Relaxed structures from a DFT study of the reaction O-H* + BF3 → O-BF2* + HF (first ligand exchange) on hydroxylated α-Al2O3(0001), with 15.3 bridging OH per nm²

They can include metastable forms, forms that only their symmetry keeps from distorting, and reference structures, such as a clean host or a free molecule. Many lattices were held, and may come from another functional. Learned potentials proposed many of the starting structures, and made any amorphous part.

A slab (49 Al, 1 B, 3 F, 21 H and 84 O atoms), relaxed in r2SCAN+rVV10 with the first 35 atoms held:
158
Lattice="12.5758 0 0 -6.2879 10.891 0 0 0 22.5" pbc="T T F"
Al 0.001 0 6
Al 8.085 1.556 6
Al 3.594 3.112 6
Al -0.897 4.668 6
Al 7.187 6.224 6
Al 2.696 7.78 6
Al -1.796 9.335 6
O 11.002 0.59 6.137
O 1.299 1.069 6.137
O 3.871 1.453 6.137
O 6.511 2.146 6.137
O 9.383 2.625 6.137
O -0.621 3.009 6.137
O 2.019 3.702 6.137
O 4.892 4.181 6.137
O 7.464 4.565 6.137
O -2.472 5.258 6.137
O 0.401 5.737 6.137
O 2.972 6.121 6.137
O 5.612 6.814 6.137
O -4.091 7.293 6.137
O -1.519 7.677 6.137
O 1.121 8.369 6.137
O 3.994 8.848 6.137
O 6.565 9.233 6.137
O -3.37 9.925 6.137
O -0.498 10.404 6.137
O 2.074 10.789 6.137
Al 5.391 1.038 7.002
Al 0.899 2.594 7.002
Al 8.984 4.149 7.002
Al 4.492 5.705 7.002
Al 0.001 7.261 7.002
Al -4.491 8.817 7.002
Al 3.594 10.373 7.002
Al 2.698 0.519 7.278
Al 10.779 2.076 7.277
Al 6.287 3.631 7.276
Al 1.798 5.187 7.28
Al -2.693 6.743 7.278
Al 5.39 8.297 7.28
Al 0.899 9.853 7.279
O 4.277 0.064 8.278
O 6.787 0.557 8.273
O 9.603 0.932 8.283
O -0.214 1.62 8.28
O 2.294 2.111 8.278
O 5.105 2.486 8.275
O 7.865 3.179 8.271
O 10.382 3.67 8.275
O 0.612 4.039 8.28
O 3.378 4.734 8.276
O 5.889 5.228 8.274
O 8.698 5.6 8.276
O -1.113 6.289 8.277
O 1.399 6.78 8.278
O 4.209 7.157 8.277
O 6.972 7.848 8.278
O -3.093 8.337 8.275
O -0.281 8.709 8.276
O 2.482 9.402 8.279
O 4.991 9.901 8.284
O -4.771 10.27 8.279
Al 0.008 0 9.139
Al 8.076 1.555 9.143
Al 3.596 3.111 9.149
Al -0.899 4.669 9.152
Al 7.183 6.225 9.151
Al 2.697 7.779 9.154
Al -1.791 9.33 9.151
Al 5.384 1.033 9.609
Al 0.903 2.595 9.605
Al 8.972 4.164 9.596
Al 4.489 5.705 9.608
Al 0.002 7.256 9.611
Al -4.485 8.812 9.607
Al 3.593 10.374 9.613
O 9.17 2.525 10.432
O 6.557 9.452 10.446
O 8.361 0.122 10.456
O 11.205 0.502 10.495
O 1.103 0.968 10.489
O 3.867 1.674 10.459
O 6.691 2.028 10.46
O -0.625 3.203 10.469
O 2.212 3.591 10.451
O 4.708 4.072 10.457
O 7.459 4.79 10.456
O -2.281 5.138 10.457
O 0.214 5.616 10.461
O 2.974 6.346 10.461
O 5.797 6.701 10.462
O 8.301 7.183 10.46
O -1.517 7.895 10.459
O 1.31 8.254 10.463
O 3.811 8.746 10.466
O -3.179 9.809 10.458
O -0.68 10.293 10.46
Al 10.712 2.1 11.32
Al 2.718 0.508 11.4
Al 6.289 3.626 11.384
Al 1.806 5.183 11.393
Al -2.687 6.733 11.386
Al 5.389 8.287 11.399
Al 0.903 9.848 11.388
Al 8.055 1.568 11.717
Al 3.579 3.131 11.713
Al -0.905 4.681 11.73
Al 7.168 6.239 11.718
Al 2.674 7.795 11.726
Al -1.811 9.349 11.721
Al 6.296 10.86 11.694
O 9.629 1.119 12.528
O 0.641 4.202 12.531
O -4.742 10.411 12.533
O 6.946 0.439 12.608
O 2.425 2.006 12.569
H 0.519 2.138 12.586
O 5.114 2.649 12.556
O 7.663 3.095 12.61
O -2.031 3.526 12.552
H 8.405 3.725 12.625
O 3.175 4.647 12.619
O 6.038 5.107 12.597
O 8.709 5.757 12.56
O -1.324 6.197 12.623
O 1.541 6.665 12.592
O 4.217 7.329 12.569
O 6.764 7.76 12.615
O -2.938 8.214 12.6
H 7.516 8.377 12.647
O -0.27 8.876 12.562
O 2.275 9.322 12.62
O 5.146 9.795 12.593
H 3.032 9.935 12.641
O -2.212 10.872 12.62
H 4.825 0.601 12.657
H 3.929 5.262 12.655
H -0.563 6.805 12.659
O -0.248 1.537 12.79
H 7.326 0.162 13.447
H 6.407 4.832 13.441
H 1.866 6.373 13.448
H -2.56 7.94 13.441
H 9.79 1.35 13.45
H 2.658 1.803 13.479
H 5.277 2.879 13.472
H -1.903 3.31 13.48
H 0.834 4.193 13.47
H 8.872 6.017 13.468
H 4.389 7.569 13.481
H -0.104 9.118 13.473
H 5.472 9.6 13.477
H -4.625 10.552 13.475
B -0.304 1.505 14.327
F 10.975 1.858 14.736
F 0.009 0.231 14.774
F 0.607 2.438 14.791

A slab (49 Al, 1 B, 2 F, 20 H and 84 O atoms), relaxed in r2SCAN+rVV10 with the first 35 atoms held:
156
Lattice="12.5758 0 0 -6.2879 10.891 0 0 0 22.5" pbc="T T F"
Al 0.001 0 6
Al 8.085 1.556 6
Al 3.594 3.112 6
Al -0.897 4.668 6
Al 7.187 6.224 6
Al 2.696 7.78 6
Al -1.796 9.335 6
O 11.002 0.59 6.137
O 1.299 1.069 6.137
O 3.871 1.453 6.137
O 6.511 2.146 6.137
O 9.383 2.625 6.137
O -0.621 3.009 6.137
O 2.019 3.702 6.137
O 4.892 4.181 6.137
O 7.464 4.565 6.137
O -2.472 5.258 6.137
O 0.401 5.737 6.137
O 2.972 6.121 6.137
O 5.612 6.814 6.137
O -4.091 7.293 6.137
O -1.519 7.677 6.137
O 1.121 8.369 6.137
O 3.994 8.848 6.137
O 6.565 9.233 6.137
O -3.37 9.925 6.137
O -0.498 10.404 6.137
O 2.074 10.789 6.137
Al 5.391 1.038 7.002
Al 0.899 2.594 7.002
Al 8.984 4.149 7.002
Al 4.492 5.705 7.002
Al 0.001 7.261 7.002
Al -4.491 8.817 7.002
Al 3.594 10.373 7.002
Al 2.695 0.519 7.278
Al 10.78 2.075 7.278
Al 6.289 3.631 7.279
Al 1.798 5.186 7.279
Al -2.695 6.742 7.279
Al 5.391 8.299 7.279
Al 0.899 9.855 7.278
O 4.277 0.066 8.278
O 6.788 0.559 8.276
O 9.599 0.932 8.276
O -0.214 1.622 8.277
O 2.297 2.114 8.274
O 5.107 2.487 8.277
O 7.869 3.178 8.278
O 10.38 3.671 8.273
O 0.617 4.046 8.277
O 3.376 4.736 8.283
O 5.888 5.226 8.275
O 8.699 5.6 8.276
O -1.111 6.29 8.28
O 1.399 6.783 8.279
O 4.204 7.152 8.282
O 6.97 7.846 8.277
O -3.092 8.338 8.275
O -0.281 8.711 8.279
O 2.477 9.403 8.279
O 4.991 9.895 8.274
O -4.773 10.267 8.276
Al 8.087 1.556 9.149
Al 3.596 3.108 9.149
Al -0.898 4.664 9.148
Al 7.185 6.222 9.149
Al 2.693 7.782 9.147
Al -1.795 9.334 9.148
Al -6.286 10.89 9.149
Al 5.39 1.037 9.607
Al 0.895 2.591 9.605
Al 8.98 4.151 9.606
Al 4.486 5.706 9.611
Al -0.001 7.262 9.608
Al -4.493 8.818 9.605
Al 3.593 10.377 9.606
O -0.625 3.236 10.45
O 8.361 0.124 10.456
O 11.188 0.481 10.461
O 1.113 0.964 10.46
O 3.871 1.675 10.46
O 6.696 2.033 10.464
O 9.197 2.521 10.46
O 2.208 3.583 10.458
O 4.705 4.074 10.462
O 7.461 4.789 10.457
O -2.285 5.147 10.458
O 0.222 5.64 10.473
O 2.953 6.343 10.483
O 5.798 6.701 10.458
O 8.297 7.186 10.456
O -1.519 7.901 10.462
O 1.305 8.252 10.476
O 3.81 8.741 10.45
O 6.565 9.46 10.456
O -3.183 9.813 10.46
O -0.681 10.297 10.464
Al 2.697 0.516 11.385
Al 10.783 2.078 11.383
Al 6.292 3.629 11.384
Al 1.799 5.159 11.383
Al -2.702 6.74 11.378
Al 5.403 8.301 11.385
Al 0.904 9.855 11.383
Al 12.555 0.024 11.719
Al 8.065 1.578 11.716
Al 3.578 3.126 11.717
Al -0.92 4.693 11.714
Al 7.161 6.243 11.717
Al 2.7 7.811 11.708
Al -1.818 9.353 11.713
O 0.624 4.22 12.537
O 4.239 7.33 12.534
O 6.944 0.439 12.608
H 4.82 0.605 12.645
O 9.606 1.104 12.561
O -0.422 1.548 12.617
O 2.448 2 12.6
H 0.333 2.163 12.637
O 5.116 2.653 12.563
O 7.661 3.098 12.621
O -2.042 3.561 12.601
H 8.414 3.714 12.644
O 3.17 4.653 12.615
O 6.036 5.11 12.599
H 3.925 5.27 12.631
O 8.703 5.764 12.555
O -1.334 6.215 12.615
H -0.624 6.876 12.632
O 6.772 7.769 12.616
O -2.95 8.224 12.595
H 7.531 8.378 12.639
O -0.279 8.875 12.585
O 2.276 9.327 12.604
O 5.139 9.784 12.594
H 3.031 9.942 12.644
O -4.766 10.438 12.559
O -2.217 10.873 12.623
O 1.615 6.694 12.715
H 7.356 0.16 13.431
H 2.823 1.726 13.441
H -1.653 3.285 13.435
H 6.417 4.836 13.438
H -2.58 7.947 13.437
H 5.498 9.498 13.439
H 9.776 1.358 13.469
H 5.285 2.904 13.471
H 0.762 4.433 13.463
H 8.881 6.003 13.465
H 4.358 7.534 13.463
H -0.166 9.235 13.467
H -4.599 10.681 13.47
B 1.742 6.581 14.029
F 0.997 5.731 14.761
F 2.575 7.316 14.773

A slab (49 Al, 1 B, 2 F, 20 H and 84 O atoms), relaxed in r2SCAN+rVV10 with the first 35 atoms held:
156
Lattice="12.5758 0 0 -6.2879 10.891 0 0 0 22.5" pbc="T T F"
Al 0.001 0 6
Al 8.085 1.556 6
Al 3.594 3.112 6
Al -0.897 4.668 6
Al 7.187 6.224 6
Al 2.696 7.78 6
Al -1.796 9.335 6
O 11.002 0.59 6.137
O 1.299 1.069 6.137
O 3.871 1.453 6.137
O 6.511 2.146 6.137
O 9.383 2.625 6.137
O -0.621 3.009 6.137
O 2.019 3.702 6.137
O 4.892 4.181 6.137
O 7.464 4.565 6.137
O -2.472 5.258 6.137
O 0.401 5.737 6.137
O 2.972 6.121 6.137
O 5.612 6.814 6.137
O -4.091 7.293 6.137
O -1.519 7.677 6.137
O 1.121 8.369 6.137
O 3.994 8.848 6.137
O 6.565 9.233 6.137
O -3.37 9.925 6.137
O -0.498 10.404 6.137
O 2.074 10.789 6.137
Al 5.391 1.038 7.002
Al 0.899 2.594 7.002
Al 8.984 4.149 7.002
Al 4.492 5.705 7.002
Al 0.001 7.261 7.002
Al -4.491 8.817 7.002
Al 3.594 10.373 7.002
Al 2.695 0.519 7.278
Al 10.78 2.075 7.278
Al 6.289 3.631 7.279
Al 1.798 5.187 7.279
Al -2.695 6.742 7.279
Al 5.391 8.299 7.28
Al 0.899 9.855 7.278
O 4.277 0.066 8.279
O 6.788 0.559 8.276
O 9.599 0.932 8.276
O -0.214 1.622 8.277
O 2.297 2.115 8.274
O 5.107 2.488 8.277
O 7.869 3.178 8.278
O 10.38 3.671 8.273
O 0.617 4.046 8.277
O 3.376 4.736 8.283
O 5.888 5.226 8.275
O 8.699 5.599 8.276
O -1.111 6.29 8.28
O 1.399 6.783 8.279
O 4.204 7.152 8.282
O 6.97 7.846 8.277
O -3.092 8.338 8.276
O -0.281 8.711 8.279
O 2.477 9.403 8.278
O 4.991 9.895 8.274
O -4.773 10.267 8.276
Al 8.087 1.556 9.15
Al 3.595 3.108 9.149
Al -0.898 4.664 9.147
Al 7.185 6.222 9.149
Al 2.693 7.783 9.147
Al -1.795 9.334 9.148
Al -6.286 10.89 9.149
Al 5.39 1.037 9.607
Al 0.895 2.591 9.605
Al 8.98 4.151 9.606
Al 4.485 5.706 9.612
Al -0.001 7.262 9.608
Al -4.493 8.818 9.606
Al 3.594 10.377 9.606
O 3.81 8.741 10.45
O 8.361 0.124 10.456
O 11.189 0.48 10.461
O 1.114 0.964 10.46
O 3.871 1.675 10.459
O 6.696 2.033 10.464
O 9.197 2.521 10.46
O -0.625 3.236 10.45
O 2.207 3.583 10.459
O 4.705 4.074 10.462
O 7.461 4.789 10.457
O -2.285 5.147 10.457
O 0.223 5.64 10.473
O 2.954 6.343 10.483
O 5.798 6.701 10.458
O 8.297 7.186 10.457
O -1.519 7.901 10.462
O 1.305 8.253 10.476
O 6.565 9.46 10.456
O -3.183 9.813 10.46
O -0.681 10.297 10.465
Al 2.697 0.516 11.385
Al 10.783 2.077 11.383
Al 6.292 3.63 11.384
Al 1.799 5.159 11.383
Al -2.702 6.739 11.379
Al 5.402 8.301 11.386
Al 0.904 9.855 11.383
Al 12.556 0.024 11.718
Al 8.065 1.578 11.717
Al 3.578 3.126 11.717
Al -0.92 4.693 11.712
Al 7.161 6.244 11.717
Al 2.7 7.811 11.707
Al -1.818 9.353 11.713
O 0.624 4.222 12.539
O 4.238 7.33 12.535
O 6.945 0.439 12.609
H 4.82 0.605 12.643
O 9.607 1.104 12.56
O -0.421 1.547 12.617
O 2.448 1.999 12.6
H 0.334 2.162 12.638
O 5.117 2.652 12.562
O 7.661 3.098 12.621
O -2.042 3.561 12.6
H 8.414 3.715 12.644
O 3.17 4.653 12.615
O 6.036 5.11 12.599
H 3.923 5.271 12.632
O 8.703 5.764 12.555
O -1.334 6.214 12.614
H -0.624 6.875 12.632
O 6.772 7.769 12.616
O -2.948 8.224 12.597
H 7.53 8.379 12.64
O -0.278 8.875 12.586
O 2.277 9.327 12.604
O 5.139 9.784 12.594
H 3.032 9.941 12.643
O -4.766 10.438 12.559
O -2.216 10.873 12.622
O 1.614 6.695 12.713
H 7.359 0.16 13.431
H 2.826 1.723 13.44
H -1.656 3.288 13.437
H 6.416 4.838 13.439
H -2.575 7.945 13.438
H 5.497 9.497 13.439
H 9.779 1.352 13.469
H 5.288 2.902 13.471
H 0.757 4.438 13.465
H 8.881 6.003 13.465
H 4.353 7.534 13.464
H -0.166 9.238 13.467
H -4.599 10.68 13.47
B 1.73 6.592 14.029
F 0.958 5.767 14.761
F 2.574 7.314 14.773

A slab (49 Al, 1 B, 2 F, 20 H and 84 O atoms), relaxed in r2SCAN+rVV10 with the first 35 atoms held:
156
Lattice="12.5758 0 0 -6.2879 10.891 0 0 0 22.5" pbc="T T F"
Al 0.001 0 6
Al 8.085 1.556 6
Al 3.594 3.112 6
Al -0.897 4.668 6
Al 7.187 6.224 6
Al 2.696 7.78 6
Al -1.796 9.335 6
O 11.002 0.59 6.137
O 1.299 1.069 6.137
O 3.871 1.453 6.137
O 6.511 2.146 6.137
O 9.383 2.625 6.137
O -0.621 3.009 6.137
O 2.019 3.702 6.137
O 4.892 4.181 6.137
O 7.464 4.565 6.137
O -2.472 5.258 6.137
O 0.401 5.737 6.137
O 2.972 6.121 6.137
O 5.612 6.814 6.137
O -4.091 7.293 6.137
O -1.519 7.677 6.137
O 1.121 8.369 6.137
O 3.994 8.848 6.137
O 6.565 9.233 6.137
O -3.37 9.925 6.137
O -0.498 10.404 6.137
O 2.074 10.789 6.137
Al 5.391 1.038 7.002
Al 0.899 2.594 7.002
Al 8.984 4.149 7.002
Al 4.492 5.705 7.002
Al 0.001 7.261 7.002
Al -4.491 8.817 7.002
Al 3.594 10.373 7.002
Al 2.695 0.518 7.277
Al 10.78 2.075 7.278
Al 6.289 3.63 7.278
Al 1.797 5.187 7.279
Al -2.694 6.742 7.279
Al 5.389 8.3 7.28
Al 0.9 9.855 7.278
O 4.279 0.063 8.277
O 6.788 0.56 8.275
O 9.599 0.936 8.275
O -0.213 1.623 8.277
O 2.297 2.113 8.271
O 5.107 2.487 8.276
O 7.867 3.181 8.281
O 10.379 3.672 8.274
O 0.617 4.045 8.277
O 3.376 4.737 8.283
O 5.887 5.227 8.278
O 8.697 5.599 8.278
O -1.109 6.287 8.281
O 1.403 6.78 8.281
O 4.203 7.152 8.285
O 6.968 7.847 8.277
O -3.092 8.336 8.273
O -0.279 8.709 8.277
O 2.478 9.405 8.278
O 4.991 9.896 8.274
O -4.772 10.267 8.275
Al 3.593 3.108 9.142
Al -0.897 4.662 9.15
Al 7.182 6.226 9.144
Al -1.792 9.329 9.147
Al 0.001 0 9.152
Al 8.088 1.557 9.151
Al 2.693 7.788 9.157
Al 5.392 1.031 9.604
Al 0.893 2.589 9.604
Al 8.979 4.154 9.607
Al 4.484 5.708 9.611
Al 0.007 7.258 9.608
Al -4.493 8.822 9.602
Al 3.594 10.381 9.609
O 8.3 7.186 10.449
O 3.809 8.741 10.45
O 8.361 0.132 10.452
O 11.189 0.49 10.458
O 1.116 0.963 10.461
O 3.87 1.663 10.454
O 6.693 2.036 10.461
O 9.191 2.529 10.466
O -0.626 3.239 10.451
O 2.209 3.574 10.451
O 4.702 4.072 10.461
O 7.453 4.797 10.467
O -2.285 5.149 10.462
O 0.229 5.638 10.48
O 2.964 6.332 10.503
O 5.79 6.708 10.469
O -1.517 7.895 10.457
O 1.316 8.245 10.468
O 6.567 9.467 10.45
O -3.178 9.806 10.458
O -0.676 10.291 10.46
Al 2.698 0.497 11.384
Al 10.779 2.084 11.386
Al 6.281 3.632 11.371
Al 1.811 5.15 11.394
Al -2.701 6.738 11.375
Al 5.399 8.334 11.391
Al 0.917 9.851 11.374
Al -0.016 0.036 11.726
Al 8.056 1.587 11.723
Al 3.566 3.083 11.702
Al -0.91 4.695 11.719
Al 7.171 6.264 11.703
Al 2.718 7.797 11.73
Al -1.805 9.348 11.714
O 5.12 2.662 12.548
O 0.634 4.214 12.537
O 6.938 0.44 12.603
H 4.838 0.58 12.641
O 9.599 1.127 12.563
O -0.421 1.561 12.618
O 2.442 1.97 12.595
H 0.329 2.181 12.632
O 7.638 3.124 12.617
O -2.04 3.575 12.604
H 8.397 3.735 12.644
O 3.158 4.587 12.621
O 5.984 5.169 12.612
O 8.694 5.767 12.561
O -1.32 6.226 12.615
H -0.646 6.925 12.562
O 4.25 7.461 12.628
O 6.782 7.784 12.597
O -2.941 8.22 12.592
H 7.529 8.407 12.632
O -0.261 8.856 12.553
O 2.286 9.334 12.577
O 5.124 9.819 12.566
H 3.05 9.935 12.624
O -4.763 10.424 12.554
O -2.21 10.863 12.62
H 3.981 5.087 12.655
O 1.627 6.675 12.718
H 4.666 6.64 12.904
H 7.329 0.145 13.431
H 2.811 1.704 13.442
H -1.66 3.293 13.44
H 6.366 4.876 13.446
H -2.579 7.952 13.441
H 5.336 9.46 13.431
H 9.778 1.343 13.478
H 5.304 2.836 13.471
H 0.849 4.374 13.46
H 8.859 6.034 13.466
H -0.069 9.08 13.467
H -4.598 10.648 13.47
B 1.413 6.703 14.025
F 1.278 7.822 14.741
F 1.268 5.59 14.769
